{"formula": "LaPd4Ga2Al intermetallic", "sg": "R-3m, No. 166", "xc": "r2SCAN meta-GGA", "single-crystal elastic constant C11 [GPa]": 188, "single-crystal elastic constant C12 [GPa]": 105, "single-crystal elastic constant C13 [GPa]": 77.4, "single-crystal elastic constant C33 [GPa]": 145, "single-crystal elastic constant C44 [GPa]": 33.9, "single-crystal elastic constant C14 [GPa]": -3.5}
{"formula": "CuCr4S8 (copper chromium sulfide)", "sg": "F-43m, No. 216", "xc": "r2SCAN meta-GGA", "Cu magnetic moment [μB]": -0.23, "Cr magnetic moment [μB]": 2.52}
{"formula": "Ag3(AsO4)2", "sg": "P1, No. 1", "xc": "r2SCAN meta-GGA", "conduction-band effective mass [m0]": 4.10}
{"formula": "PbEuI4 (lead europium iodide)", "sg": "C2/m, No. 12", "xc": "r²SCAN+rVV10 shifted to the HSE06 gap", "n∞": 2.07, "ε_inf": 4.30, "589 nm refractive index": 2.15, "birefringence Δn at long wavelengths": 0.056, "birefringence (λ = 589 nm)": 0.076, "direct absorption edge (α = 1 μm⁻¹) [eV]": 3.15}
{"formula": "zirconium tetrachloride (ZrCl4)", "sg": "P2/c, No. 13", "xc": "r²SCAN+rVV10", "K0 [GPa]": 13}
{"formula": "Sc3Zr4TaN8 (scandium zirconium tantalum nitride)", "sg": "R-3m, No. 166", "xc": "r2SCAN meta-GGA", "Ta quadrupolar coupling constant CQ (absolute value) [MHz]": 209, "max. NQR freq. (Ta) [MHz]": 44.7}
{"formula": "RbGaH2AsO4F3", "sg": "C2/c, No. 15", "xc": "r2SCAN meta-GGA", "nearest-neighbour H–O distance [angstrom]": 0.99, "nearest-neighbour H–F distance [angstrom]": 1.61, "nearest-neighbour As–O distance [angstrom]": 1.67, "nearest-neighbour Ga–F distance [angstrom]": 1.88, "nearest-neighbour Rb–O distance [angstrom]": 2.85}
{"formula": "Au5Sn2Sb2", "sg": "C2/m", "xc": "r²SCAN+rVV10", "5d orbital population per Au atom (occupied states)": 9.6, "occupied Au 5d band center relative to the Fermi level [eV]": -5.02, "5s orbital population per Sn atom (occupied states)": 1.7, "occupied Sn 5s band center relative to the Fermi level [eV]": -7.14, "5p orbital population per Sn atom (occupied states)": 2.6, "occupied Sn 5p band center relative to the Fermi level [eV]": -3.80}
{"formula": "La2Ir5Cu5 intermetallic", "sg": "Pmmm, No. 47", "xc": "r2SCAN meta-GGA", "smallest copper–copper separation d_min [angstrom]": 2.53, "nearest-neighbour Ir–Cu distance [angstrom]": 2.54, "nearest-neighbour La–Cu distance [angstrom]": 3.00}
{"formula": "Ba2SnS4", "sg": "Ama2", "xc": "r²SCAN+rVV10", "formation enthalpy [eV atom⁻¹]": -1.69}
{"formula": "MgZr2Pd2Zn2 intermetallic", "sg": "C2/m, No. 12", "xc": "r2SCAN meta-GGA", "Zr quadrupolar coupling constant CQ (absolute value) [MHz]": 10.2, "max. NQR freq. (Zr) [MHz]": 2.95, "electric field gradient Vzz at Pd [×10²¹ V/m²]": 4.70, "Pd-site field-gradient asymmetry parameter": 0.56, "Pd quadrupolar coupling constant CQ (absolute value) [MHz]": 75.0, "max. NQR freq. (Pd) [MHz]": 21.4}
{"formula": "TiMn3Pd12 intermetallic", "sg": "P4/mmm, No. 123", "xc": "r2SCAN meta-GGA", "shear modulus G [GPa]": 62.2, "Young's modulus (Y) [GPa]": 166, "Poisson ratio": 0.34, "density [g/cm3]": 10.4, "bulk modulus of elasticity [GPa]": 169, "universal elastic anisotropy index": 1.2}
{"formula": "Ag3BiF7 (silver bismuth fluoride)", "sg": "Cm, No. 8", "xc": "r2SCAN meta-GGA", "single-crystal elastic constant C44 [GPa]": 11.7, "single-crystal elastic constant C55 [GPa]": 15.0, "single-crystal elastic constant C66 [GPa]": 11.1, "single-crystal elastic constant C15 [GPa]": -17.2, "single-crystal elastic constant C25 [GPa]": -7.8, "single-crystal elastic constant C35 [GPa]": -13.0}
{"formula": "Sc3Fe7Cu2", "sg": "R-3m", "xc": "r2SCAN meta-GGA", "shear modulus G [GPa]": 53.3, "Young's modulus (Y) [GPa]": 139, "Poisson ratio": 0.30, "density [g/cm3]": 6.33, "bulk modulus of elasticity [GPa]": 117, "universal elastic anisotropy index": 0.21}
{"formula": "MgP4O6Cl10", "sg": "P-1, No. 2", "xc": "r²SCAN+rVV10", "shear modulus G [GPa]": 4.7, "Young's modulus (Y) [GPa]": 12.3, "Poisson ratio": 0.30, "density [g/cm3]": 2.13, "bulk modulus of elasticity [GPa]": 9.5, "universal elastic anisotropy index": 2.6, "lab value": "density = 2.04 g/cm³ (single crystal, X-ray density, X-ray diffraction)"}
{"formula": "Ca2BiS (calcium bismuth sulfide)", "sg": "R-3m, No. 166", "xc": "r²SCAN+rVV10", "N(EF) with SOC [per eV per atom]": 0.36}
{"formula": "Ac2ScInO6 (actinium scandium indium oxide)", "sg": "P21/c, No. 14", "xc": "r2SCAN meta-GGA", "In quadrupolar coupling constant CQ (absolute value) [MHz]": 22.3, "max. NQR freq. (In) [MHz]": 3.57, "electric field gradient Vzz at Ac [×10²¹ V/m²]": -25.7, "Ac-site field-gradient asymmetry parameter": 0.22}
{"formula": "Hf2CrB2", "sg": "P4/mbm", "xc": "r2SCAN meta-GGA", "formation enthalpy [eV atom⁻¹]": -0.59}
{"formula": "RbNaAg2Se2 (rubidium sodium silver selenide)", "sg": "P-3m1, No. 164", "xc": "r²SCAN+rVV10", "4p orbital population per Rb atom (occupied states)": 6.0, "centroid of the occupied Rb 4p PDOS (E_VBM = 0) [eV]": -11.31, "4d orbital population per Ag atom (occupied states)": 9.9, "centroid of the occupied Ag 4d PDOS (E_VBM = 0) [eV]": -4.04, "4p orbital population per Se atom (occupied states)": 5.1, "centroid of the occupied Se 4p PDOS (E_VBM = 0) [eV]": -2.54}
{"formula": "Ba4AuBi2 intermetallic", "sg": "R-3m, No. 166", "xc": "r²SCAN+rVV10", "electric field gradient Vzz at Bi [×10²¹ V/m²]": 0.59, "Bi-site field-gradient asymmetry parameter": 0.00, "Bi quadrupolar coupling constant CQ (absolute value) [MHz]": 5.99, "max. NQR freq. (Bi) [MHz]": 0.999}
{"formula": "FrFeMo2O8 (francium iron molybdenum oxide)", "sg": "P-3, No. 147", "xc": "r²SCAN+U", "largest sphere-integrated spin magnetic moment [μB]": 4.05}
{"formula": "Ca2MgSi2 (calcium magnesium silicide)", "sg": "C2/m, No. 12", "xc": "r2SCAN meta-GGA", "D(EF) [per eV per atom]": 0.21}
{"formula": "CdC7H2O6·3H2O", "sg": "P1, No. 1", "xc": "r2SCAN meta-GGA", "4d orbital population per Cd atom (occupied states)": 10, "centroid of the occupied Cd 4d PDOS (E_VBM = 0) [eV]": -5.77, "1s orbital population per H atom (occupied states)": 0.4, "centroid of the occupied H 1s PDOS (E_VBM = 0) [eV]": -6.40, "2p orbital population per C atom (occupied states)": 2.4, "centroid of the occupied C 2p PDOS (E_VBM = 0) [eV]": -5.33}
{"formula": "La2Rh2Sn intermetallic", "sg": "C2/c, No. 15", "xc": "r2SCAN meta-GGA", "resistivity × MFP, worst axis [×10⁻¹⁶ Ω m²]": 27.9}
{"formula": "Na3NpO4(OH)2·6H2O", "sg": "C2/c", "xc": "r²SCAN+rVV10", "volume [Å3/atom]": 9.1}
{"formula": "Ca3Ni2 intermetallic", "sg": "Cmmm, No. 65", "xc": "r2SCAN meta-GGA", "D(EF) [per eV per atom]": 0.61}
{"formula": "Y2InTe4 (yttrium indium telluride)", "sg": "Fd-3m, No. 227", "xc": "r²SCAN+rVV10", "single-crystal elastic constant C11 [GPa]": 47.9, "single-crystal elastic constant C12 [GPa]": 33.2, "single-crystal elastic constant C44 [GPa]": 12.4}
{"formula": "La2CeAu2Zn2Si4", "sg": "Immm", "xc": "r2SCAN meta-GGA", "resistivity × MFP, worst axis [×10⁻¹⁶ Ω m²]": 58.5, "spin polarization of the current [%]": -6}
{"formula": "Er2Fe2Si2C", "sg": "C2/m, No. 12", "xc": "r2SCAN meta-GGA", "remark": "With all its spins parallel, the crystal lies 28 meV per spin above this order in r2SCAN, which is far less than in the model. So its spins don't follow the model, and none of these values can be relied on", "Curie-Weiss temperature ΘCW (4f moments not included) [K]": -680}
{"formula": "UPuO4 (uranium plutonium oxide)", "sg": "R-3m, No. 166", "xc": "r²SCAN+U", "5f orbital population per Pu atom (occupied states)": 5.2, "centroid of the occupied Pu 5f PDOS (E_VBM = 0) [eV]": -0.99, "2p orbital population per O atom (occupied states)": 4.6, "centroid of the occupied O 2p PDOS (E_VBM = 0) [eV]": -4.44}
{"formula": "Sr2ZnP2 (strontium zinc phosphide)", "sg": "Cmc21, No. 36", "xc": "GW (G0W0@r²SCAN)", "calculated minimum direct band gap [eV]": 1.72, "QP renormalization factor Z_VBM": 0.76, "Z factor at the conduction band edge": 0.78, "calculated SOC-corrected band gap [eV]": 1.72, "calculated smallest direct gap including spin–orbit coupling (SOC) [eV]": 1.72}
{"formula": "AgCu2ThCl8 (silver copper thorium chloride)", "sg": "P-1, No. 2", "xc": "r²SCAN+rVV10", "energy above hull (E_hull) [meV/atom]": 64, "atomisation energy per atom [eV atom⁻¹]": 3.80, "density [g/cm3]": 4.12, "DFT+SOC formation energy [eV atom⁻¹]": -1.438}